First-principles data

[HSE06 on r2SCAN geometries] non-crystalline In–Ga–Zn oxide with [In]:[Ga]:[Zn] = 1:4:1, In atom (bonded to 5 O; 3.03 Å from the defect) at interstitial H (charge +1; as a hydroxyl; nearest metals Ga at 2.5 Å, Ga at 2.5 Å, Ga at 2.8 Å, Ga at 2.8 Å and In at 3.0 Å) (remark: such values missed their lab check, which had only other elements; a learned potential made the glass): C_Q (e²qQ/h) of ¹¹⁵In = 329 MHz
[LAK on r2SCAN geometries] amorphous In-Ga-Zn oxide (In:Ga:Zn = 10:1:1), In atom (bonded to 5 O; 3.52 Å from the defect) at an O vacancy holding one H (charge -1; as H on metal; the missing O was bonded to 2 In and 1 Ga; nearest metals In at 1.6 Å, In at 2.1 Å, Ga at 2.4 Å, Zn at 3.6 Å and In at 3.9 Å) (remark: such values missed their lab check, which had only other elements; a learned potential made the glass; it may ionize in a larger cell; metals trap two of the electrons, and in HSE06 such forms are almost never as stable as charge +1): C_Q (e²qQ/h) of ¹¹⁵In = 283 MHz
[LAK on r2SCAN geometries] a-In-Ga-O (cation ratio In:Ga = 2:1), In atom (bonded to 5 O; 3.88 Å from the defect) at an O vacancy holding one H (charge +1; as H on metal; the missing O was bonded to 1 In and 2 Ga; nearest metals Ga at 1.9 Å, Ga at 2.5 Å, In at 2.6 Å, In at 2.9 Å and Ga at 3.6 Å) (remark: such values missed their lab check, which had only other elements; a learned potential made the glass): C_Q (e²qQ/h) of ¹¹⁵In = 144 MHz
[LAK on r2SCAN geometries] non-crystalline In–Ga–Zn oxide with [In]:[Ga]:[Zn] = 1:3:2, In atom (bonded to 6 O; 2.93 Å from the defect) at interstitial H (charge -1; as a hydroxyl; nearest metals Zn at 2.7 Å, Ga at 2.7 Å, Ga at 2.9 Å, In at 2.9 Å and Ga at 3.2 Å) (remark: such values missed their lab check, which had only other elements; a learned potential made the glass; metals trap two of the electrons, and in HSE06 such forms are almost never as stable as charge +1): C_Q (e²qQ/h) of ¹¹⁵In = 263 MHz
[LAK on r2SCAN geometries] a-In-Zn-O (cation ratio In:Zn = 2:1), In atom (bonded to 5 O; 3.55 Å from the defect) at interstitial H (charge -1; as a hydroxyl; nearest metals Zn at 2.4 Å, In at 2.8 Å, In at 2.9 Å, In at 3.0 Å and In at 3.1 Å) (remark: such values missed their lab check, which had only other elements; a learned potential made the glass; metals trap two of the electrons, and in HSE06 such forms are almost never as stable as charge +1): C_Q (e²qQ/h) of ¹¹⁵In = 319 MHz
[r2SCAN meta-GGA] non-crystalline In–Ga–Zn oxide with [In]:[Ga]:[Zn] = 3:1:1, In atom (bonded to 6 O; 3.74 Å from the defect) at an O vacancy holding one H (charge -1; as H on metal; the missing O was bonded to 4 In; nearest metals In at 2.2 Å, In at 2.3 Å, In at 2.5 Å, In at 2.6 Å and Ga at 3.5 Å) (remark: such values missed their lab check, which had only other elements; a learned potential made the glass; it may ionize in a larger cell; metals trap two of the electrons, and in HSE06 such forms are almost never as stable as charge +1): C_Q (e²qQ/h) of ¹¹⁵In = 167 MHz, electric field gradient asymmetry parameter = 0.89
[r2SCAN meta-GGA] a-In-Zn-O (cation ratio In:Zn = 1:1), In atom (bonded to 5 O; 2.59 Å from the defect) at interstitial H (charge -1; as a hydroxyl; nearest metals Zn at 2.5 Å, In at 2.6 Å, In at 2.8 Å, Zn at 2.8 Å and In at 3.5 Å) (remark: such values missed their lab check, which had only other elements; a learned potential made the glass; it may ionize in a larger cell; metals trap two of the electrons, and in HSE06 such forms are almost never as stable as charge +1; includes a lasting rearrangement of the glass; the sign means little, as η is near 1): C_Q (e²qQ/h) of ¹¹⁵In = 204 MHz, electric field gradient asymmetry parameter = 0.90
[HSE06 on r2SCAN geometries] non-crystalline In–Ga–Zn oxide with [In]:[Ga]:[Zn] = 5:1:3, In atom (bonded to 5 O; to 6 O without the defect; 3.15 Å from the defect) at interstitial H (charge +1; as a hydroxyl; nearest metals In at 2.5 Å, In at 2.6 Å, Zn at 2.6 Å, In at 2.7 Å and Zn at 2.7 Å) (remark: such values missed their lab check, which had only other elements; a learned potential made the glass): C_Q (e²qQ/h) of ¹¹⁵In = -105 MHz
[r2SCAN meta-GGA] non-crystalline In–Ga–Zn oxide with [In]:[Ga]:[Zn] = 2:3:1, In atom (bonded to 5 O; 2.86 Å from the defect) at an O vacancy holding one H (charge +1; as H on metal; the missing O was bonded to 2 In, 1 Ga and 1 Zn; nearest metals Ga at 2.1 Å, In at 2.2 Å, Zn at 2.3 Å, In at 2.9 Å and Ga at 3.5 Å) (remark: such values missed their lab check, which had only other elements; a learned potential made the glass): C_Q (e²qQ/h) of ¹¹⁵In = 193 MHz, electric field gradient asymmetry parameter = 0.49
[LAK on r2SCAN geometries] a-In-Zn-O (cation ratio In:Zn = 5:1), In atom (bonded to 6 O at 2.15 to 2.35 Å), pristine structure from quench run 3 (remark: such values missed their lab check, which had only other elements; a learned potential made the glass): C_Q (e²qQ/h) of ¹¹⁵In = 107 MHz
[r2SCAN with semicore states] amorphous In-Ga oxide (In:Ga = 1:2), In atom (bonded to 5 O at 2.04 to 2.26 Å), defect-free, quenched sample 3 (remark: such values missed their lab check, which had only other elements; a learned potential made the glass): C_Q (e²qQ/h) of ¹¹⁵In = -187 MHz
[LAK on r2SCAN geometries] non-crystalline In–Ga–Zn oxide with [In]:[Ga]:[Zn] = 3:2:1, In atom (bonded to 5 O; to 6 O without the defect; 2.39 Å from the defect) at an O vacancy with one H 2.3 Å away (charge -1; as H on metal; the missing O was bonded to 2 In and 2 Ga; the metals nearest to the vacant site are In at 1.8 Å, Ga at 2.2 Å, In at 2.4 Å, Ga at 2.4 Å and In at 2.8 Å) (remark: such values missed their lab check, which had only other elements; a learned potential made the glass; metals trap two of the electrons, and in HSE06 such forms are almost never as stable as charge +1): C_Q (e²qQ/h) of ¹¹⁵In = 156 MHz
[LAK on r2SCAN geometries] a-In-Ga-O (cation ratio In:Ga = 1:1), In atom (bonded to 5 O; 3.96 Å from the defect) at interstitial H (charge -1; as H on metal; nearest metals In at 1.8 Å, Ga at 2.9 Å, Ga at 3.0 Å, Ga at 3.2 Å and Ga at 3.3 Å) (remark: such values missed their lab check, which had only other elements; a learned potential made the glass; usually not the lowest form at this charge): C_Q (e²qQ/h) of ¹¹⁵In = 301 MHz
[HSE06 on r2SCAN geometries] a-In-Ga-O (cation ratio In:Ga = 3:1), In atom (bonded to 6 O; 2.94 Å from the defect) at an O vacancy holding two H (charge +2; as one H on metal and a hydroxyl; the missing O was bonded to 4 In; nearest metals In at 2.2 Å, In at 2.2 Å, In at 2.2 Å, In at 2.7 Å and In at 3.8 Å) (remark: such values missed their lab check, which had only other elements; a learned potential made the glass): C_Q (e²qQ/h) of ¹¹⁵In = 175 MHz
[LAK on r2SCAN geometries] amorphous In-Ga-Zn oxide (In:Ga:Zn = 3:1:2), In atom (bonded to 6 O; 2.81 Å from the defect) at interstitial H (charge -1; as H on metal; nearest metals Zn at 1.7 Å, In at 1.9 Å, In at 2.2 Å, In at 2.8 Å and In at 3.2 Å) (remark: such values missed their lab check, which had only other elements; a learned potential made the glass; usually not the lowest form at this charge): C_Q (e²qQ/h) of ¹¹⁵In = -141 MHz
[LAK on r2SCAN geometries] amorphous In2O3, In atom (with a share of the trapped electrons; neighbours O at 2.09, 2.13, 2.27 and 2.29 Å; nearest metal In at 2.82 Å; 2.5 Å from the defect) at interstitial H (charge -1; as a hydroxyl; nearest metals In at 2.5 Å, In at 2.6 Å, In at 2.8 Å, In at 2.9 Å and In at 3.3 Å) (remark: such values missed their lab check, which had only other elements; a learned potential made the glass; it may ionize in a larger cell; metals trap two of the electrons, and in HSE06 such forms are almost never as stable as charge +1): C_Q (e²qQ/h) of ¹¹⁵In = 158 MHz, electric field gradient asymmetry parameter = 0.65
[LAK on r2SCAN geometries] amorphous InGaZnO4, In atom (bonded to 6 O; 2.93 Å from the defect) at an O vacancy with one H 2.3 Å away (charge -1; as H on metal; the missing O was bonded to 1 In and 2 Ga; the metals nearest to the vacant site are Ga at 1.5 Å, Zn at 1.6 Å, Zn at 2.3 Å, Ga at 2.5 Å and Ga at 3.0 Å) (remark: such values missed their lab check, which had only other elements; a learned potential made the glass; metals trap two of the electrons, and in HSE06 such forms are almost never as stable as charge +1; the sign means little, as η is near 1): C_Q (e²qQ/h) of ¹¹⁵In = 148 MHz
[LAK on r2SCAN geometries] non-crystalline In–Ga–Zn oxide with [In]:[Ga]:[Zn] = 2:1:3, In atom (bonded to 6 O at 2.10 to 2.30 Å), pristine structure from quench run 3 (remark: such values missed their lab check, which had only other elements; a learned potential made the glass): C_Q (e²qQ/h) of ¹¹⁵In = -141 MHz
[r2SCAN with semicore states] non-crystalline In–Ga–Zn oxide with [In]:[Ga]:[Zn] = 1:2:1, In atom (bonded to 6 O at 2.10 to 2.35 Å), pristine structure from quench run 5 (remark: such values missed their lab check, which had only other elements; a learned potential made the glass): C_Q (e²qQ/h) of ¹¹⁵In = -209 MHz
[LAK on r2SCAN geometries] amorphous In-Ga-Zn oxide (In:Ga:Zn = 4:1:1), In atom (bonded to 6 O at 2.07 to 2.61 Å), defect-free, quenched sample 5 (remark: such values missed their lab check, which had only other elements; a learned potential made the glass): C_Q (e²qQ/h) of ¹¹⁵In = -209 MHz
[HSE06 on r2SCAN geometries] non-crystalline In–Ga–Zn oxide with [In]:[Ga]:[Zn] = 2:1:1, In atom (neighbours O at 2.09, 2.13, 2.15, 2.19 and 2.22 Å; H at 1.83 Å; nearest metal Zn at 2.85 Å; 1.83 Å from the defect) at interstitial H (charge -1; as H on metal; nearest metals In at 1.8 Å, In at 1.9 Å, Zn at 2.7 Å, Zn at 3.0 Å and In at 3.2 Å) (remark: such values missed their lab check, which had only other elements; a learned potential made the glass; usually not the lowest form at this charge): C_Q (e²qQ/h) of ¹¹⁵In = 188 MHz, electric field gradient asymmetry parameter = 0.30
[HSE06 on r2SCAN geometries] a-In-Zn-O (cation ratio In:Zn = 1:2), In atom (with a share of the trapped electrons; neighbours O at 2.06, 2.09 and 2.31 Å; nearest metal Zn at 2.56 Å; 3.11 Å from the defect) at interstitial H (charge -1; as a hydroxyl; nearest metals Zn at 2.5 Å, Zn at 2.7 Å, In at 2.8 Å, Zn at 2.8 Å and In at 3.1 Å) (remark: such values missed their lab check, which had only other elements; a learned potential made the glass; it may ionize in a larger cell; metals trap two of the electrons, and in HSE06 such forms are almost never as stable as charge +1; includes a lasting rearrangement of the glass): C_Q (e²qQ/h) of ¹¹⁵In = -448 MHz, electric field gradient asymmetry parameter = 0.64
[LAK on r2SCAN geometries] amorphous In-Zn oxide (In:Zn = 1:5), In atom (bonded to 5 O at 2.06 to 2.21 Å), defect-free, quenched sample 6 (remark: such values missed their lab check, which had only other elements; a learned potential made the glass; the sign means little, as η is near 1): C_Q (e²qQ/h) of ¹¹⁵In = 172 MHz